Simulation summary

Within rev-vdW-DF2 with HSE06 band edges, Ir on Zr's site in ZrO2 in P42/nmc (with the pure elements as reservoirs) (remark: not checked against measurements) is found to have a formation energy with the Fermi level at midgap of 10.11 eV and an equilibrium charge state for a mid-gap Fermi level of 0.00 e.